{"compound": "Mo(110)-(2×1)-O (θ = 1/2, 3-fold hollow sites)", "system": "C atom (bonded to 3 H and C; 2.5 Å above the adsorbate-free surface's top heavy atom; one of 2 alike) of intact adsorbed AlEt3, coverage 0.89 per nm²", "method": "RPBE ΔSCF on r²SCAN+rVV10 geometries", "remark": "not checked against measurements; at best metastable, as a reacted form is lower", "core-level C 1s binding-energy shift (relative to C bonded to 3 H and C in gaseous AlEt3, after adding the adsorbate-free surface's work function) [eV]": -1.11}
{"compound": "diamond cubic Si", "system": "argon interstitial defect, with the pure elements as reservoirs", "method": "r²SCAN with HSE06 band edges", "remark": "a lower state may be missing; not checked against measurements", "E_form (EF at midgap) [eV]": 6.60, "defect charge state q (EF at midgap) [e]": 0.00}
{"compound": "pristine monoclinic ZrO₂(-111)", "system": "C atom (bonded to 2 O and C, and to O of the surface) of intact adsorbed acetic acid, coverage 0.75 per nm²", "method": "r²SCAN on r²SCAN+rVV10 geometries", "remark": "at best metastable, as a reacted form is lower", "Bader effective charge of carbon in the ground state [e]": 1.57, "Bader charge of C with the core hole (hole charge included) [e]": 0.39, "Bader electrons gained by the adsorbate upon core-hole creation (overestimates the charge transfer)": 0.69}
{"compound": "wz-AlN with a cation-site Y concentration of 33.3%", "system": "(0001) film at +3% biaxial strain, one quasi-random Al32Y16N48 cell", "method": "r²SCAN", "remark": "not checked against measurements", "ε⊥(0) relative to c at fixed strain": 11.26, "κ33 (static, fixed strain)": 15.14}
{"compound": "interstitial H in amorphous InGaZnO4 of low density (5.53 g/cm³)", "system": "168-atom sample no. 3", "method": "r²SCAN", "remark": "a learned potential made the glass; not checked against measurements; the RPA puts such levels lower in energy", "E_CBM − ε(+1/-1) for the lowest-energy site at each q (hydride only at q = -1) [eV]": -0.94, "+1/-1 transition level depth below the conduction band edge, from the global-minimum site of each charge state [eV]": -0.70}
{"compound": "a stack of amorphous Al2O3 between Pt(111) electrodes", "method": "PBEsol", "remark": "one small model of the interface", "excess Bader electrons on the electrode per unit interface area [per nm²]": 1.02}
{"compound": "amorphous In-Ga-Zn oxide (In:Ga:Zn = 2:1:2)", "system": "O atom (bonded to 2 In and 2 Zn at 2.07 to 2.10 Å), defect-free, quenched sample 2", "method": "r²SCAN", "remark": "such values missed their lab check; a learned potential made the glass", "¹⁷O quadrupole coupling C_Q (eQV_zz/h) [MHz]": -1.90, "asymmetry parameter of the nuclear quadrupole interaction": 0.49}
{"compound": "(O₂)_i in amorphous In–Ga–Zn–O (In:Ga:Zn = 1:4:1)", "system": "at a site beside a void where it rests at charge 0 as a triplet O2 molecule, with O bonded to Zn at 2.37 Å, and O bonded to Zn at 2.50 Å, Fermi level at the conduction band minimum, against O2 gas", "method": "r²SCAN", "remark": "a learned potential made the glass; not checked against measurements, and a related check on crystals missed; without dispersion; one site in one model", "formation energy at charge 0 [eV]": 0.41, "formation energy at charge -1 [eV]": -0.30, "formation energy at charge -2 [eV]": -0.42}
{"compound": "the aqueous cleavage of the Si-H bond of Si(SiH3)(SnH3)(OH)-H (a cluster model of SiGeSn) by HF", "system": "3 further explicit waters, etchant at 1 mol/L, associative path", "method": "B3LYP-D4/C-PCM", "remark": "this method missed its lab check", "free-energy increase ΔG at 25 °C between the two states identified by ωB97M-V as setting the barrier [kJ/mol]": 77.8}
{"compound": "amorphous SiOCN with 11% H (modelled as Si40O40N18C10H14)", "system": "reaction Si-O + HF → Si-F + H-O of one molecule with one Si-O bond, at one 1.65 Å bond picked for a low transition state, with the attacked Si bonded to 1 O, 2 N and 1 C, and the leaving O to 2 Si at an angle of 121° to the bond", "method": "rev-vdW-DF2 on r²SCAN+rVV10 geometries", "remark": "the same calculation in r2SCAN+rVV10 missed its lab check on reaction energies; the glass is a bond-switching model", "ΔE_rxn (vs. free molecule + empty glass, negative = favourable) [eV]": -0.29}
{"compound": "gas-phase reaction Ru(tBu-amd)2(CO)2 + NH3 → Ru(NH2)(tBu-amd)(CO)2 + HtBu-amd", "system": "tBu-amd: N,N'-di-tert-butylacetamidinato", "method": "PBE0-D3(BJ)", "remark": "not checked against measurements; the saddle lies below the separated products; the barrier from the reactants' complex may be much higher", "ΔH‡ (298 K), one step, relative to separated reactants [kJ/mol]": 61.0, "single-step activation entropy from isolated reactants at T = 298 K, p = 1 bar [J/(mol K)]": -167}
{"compound": "the gas-phase reaction Al(N(CH3)2)Cl2 → AlCl2 + N(CH3)2", "method": "a collision-limit estimate on r²SCAN-D4//PBE0-D3(BJ) with Lindemann falloff", "remark": "not checked against measurements", "log10 of the upper-bound rate coefficient in s⁻¹ (300 °C, 100 Pa N₂ buffer gas)": -13.0}
{"compound": "vacuum-separated HfO₂ (101) slab containing 3 cation planes and constructed from the non-centrosymmetric orthorhombic structure (space group Pca2_1)", "system": "polar axis c, bare, faces named by its polarization as cut", "method": "r²SCAN on r²SCAN+rVV10 geometries", "remark": "not checked against measurements; the film left that phase as it relaxed, and what it became depends on the search", "surface excess energy per unit area relative to the parent crystal, averaged over both sides [J/m²]": 1.739, "total energy relative to the bulk m-phase (P21/c) [meV per cation]": 1378.4, "vacuum level difference between the polar faces (positive minus negative) [eV]": 0.00}
{"compound": "CuAl(001)-Al (C2/m), flat clean surface", "system": "cut with its top layer 0.22 Å above the next (Al) layer, termination variant 1, 146 Å² surface cell, cell with β = 125°", "method": "r²SCAN + Boltzmann transport", "remark": "this method missed its lab check on pure metals; the bare face reconstructs in this cell", "1 − p, with p the Fuchs specularity parameter (0 for specular reflection)": 0.568, "one surface's contribution to (ρ − ρ0)d in a thick film, averaged over all current directions [μΩ cm nm]": 13.32, "thickness-normalised excess resistivity Δρ·d for one surface of a thick film, current in the [010] direction [μΩ cm nm]": 9.40, "thickness-normalised excess resistivity Δρ·d for one surface of a thick film, current in the [100] direction [μΩ cm nm]": 17.23, "complement of the specularity parameter, 1 - p, before structural relaxation (0 for specular scattering)": 0.446, "resistivity size-effect coefficient per surface, Δρ × t, thick-film limit, diffuse limit (p = 0) [μΩ cm nm]": 23.45}
{"compound": "Σ3 (22-1)/(001)[1-10] asymmetric tilt grain boundary in L12 Al3Sc", "method": "RPBE", "remark": "not checked against measurements", "W_sep [J/m²]": 1.80}
{"compound": "Br transfer from adsorbed Al(N(CH₃)₂)2Br to the Al-terminated Al₃Ta(110) surface to leave adsorbed Al(N(CH₃)₂)2", "method": "optB88-vdW//rev-vdW-DF2", "remark": "the same calculation in rev-vdW-DF2 missed its lab check; the top lies below the separated reactants or products", "forward activation barrier from the adsorbed reactant [eV]": 0.53, "transition-state energy referenced to the vapor-phase reactant [eV]": -2.64}